{"compound": "CdHgO2", "space_group": "R-3m", "system": "(11-20) surface, 5.2 Å film", "method": "DFT (LDA)", "ionization energy [eV]": 5.3}
{"compound": "TiAl₂Cl₈", "space_group": "C2/c", "system": "neutral aluminum vacancy, cell size N_atoms = 44", "method": "vdW-DF2", "total spin moment ms of the cell [μB]": 5, "maximum local spin moment [μB]": 1.673}
{"compound": "Cs₂AgPbCl₆", "space_group": "Fm-3m", "method": "DFT (LDA)", "ΔEf [eV atom⁻¹]": -1.5}
{"compound": "In₄P₂AsSb", "space_group": "Pm", "system": "neutral phosphorus vacancy (site 4 of 4), pure-element reservoirs, 32-atom supercell", "method": "SevenNet-0 (machine-learned potential)", "formation energy [eV]": 1.4}
{"compound": "Fr2TaOCl5", "space_group": "I4mm", "system": "(100) surface, 3.5 Å film", "method": "HISS", "ionization energy [eV]": 7.9}
{"compound": "CsMnCl3", "space_group": "Pm-3m", "method": "DFT (PBEsol)", "unit-cell parameter a [Å]": 5.006, "measured": "a = 5.111 Å (CsMnCl3 III (cubic perovskite), high-pressure form)"}
{"compound": "InSeF", "space_group": "C2/m", "system": "two-dimensional crystal, 1L", "method": "HSEsol", "computed direct gap Eg,dir [eV]": 2.866}
{"compound": "PtSeTe", "space_group": "P-3m1", "system": "neutral platinum vacancy (next to 6 Te), pure-element reservoirs, 36-atom supercell", "method": "MACE-MPA-0 (machine-learned potential)", "remark": "doubtful: it includes the strain energy of another functional's geometry", "formation energy [eV]": 1.5}
{"compound": "K₂AuI₅", "space_group": "C2/m", "method": "DFT (r2SCAN)", "ΔEf [eV atom⁻¹]": -1.0}
{"compound": "Cu₂HgGeSTe₃", "space_group": "Cm", "method": "DFT (r2SCAN)", "density of electronic states g(E) within roughly 0.2 eV on either side of the Fermi level [states/eV per atom]": 0.042}
{"compound": "Sr3Au4Cu2", "space_group": "C2/m", "system": "neutral O interstitial, 27-atom cell, from the pure elements", "method": "mBEEF", "remark": "doubtful: it includes the strain energy of another functional's geometry", "formation energy [eV]": -2.9}
{"compound": "Cd3Zn5Se8", "space_group": "Pmm2", "system": "neutral Zn vacancy (site 1 of 5), 32-atom cell, from the pure elements", "method": "DFT (r2SCAN)", "formation energy [eV]": 3.8}
{"compound": "WTi₂SiC₄", "space_group": "Pm", "system": "boron-for-carbon substitution (next to 1 Si, 2 Ti and 1 W), 1 out of 16", "method": "DFT (r2SCAN)", "density of electronic states g(E) within roughly 0.4 eV on either side of the Fermi level [states/eV per atom]": 0.308}
{"compound": "Ca₂GeS₄", "space_group": "P2₁", "system": "nitrogen-for-sulfur substitution (site 3 of 4), 1 out of 16", "method": "DFT (r2SCAN)", "computed maximum gap around the Fermi energy [eV]": 1.606, "computed E_gap (HOMO-LUMO) [eV]": 1.606}
{"compound": "FeCu₂Al₄", "space_group": "I4/mmm", "system": "cobalt-for-copper substitution, 25% Co doping", "method": "DFT (r2SCAN)", "density of electronic states g(E) within roughly 0.4 eV on either side of the Fermi level [states/eV per atom]": 0.398, "DOS spin polarization near EF [%]": -35.90, "total spin moment ms of the cell [μB]": 4.013, "maximum local spin moment [μB]": 1.735}
{"compound": "V3Au2", "space_group": "I4/mmm", "system": "(110) surface, 6.5 Å film", "method": "hybrid DFT (HSE06)", "electron work function [eV]": 4.6}